Within r²SCAN+D3(BJ), a 2D slab of InGaS₂ (P6₃mc) (3 monolayers) is found to have an electron effective mass of 0.22 m_0.